Calculated properties

At the r2SCAN+rVV10 level, tricarbonyl(trimethylenemethane)ruthenium adsorbed on clean Pt(111) (surface cell area 1.07 nm²) (remark: its electronic state is in doubt; the adsorbed molecule has a nearly broken bond) shows a shortest distance from the molecule's C to the surface's Pt of 2.03 Å, a shortest distance from the molecule's Ru to the surface's Pt of 2.57 Å, an elongation of the molecule's most stretched Ru-C bond on adsorption of 75 % and a net Bader charge of the adsorbed molecule of 0.16 e.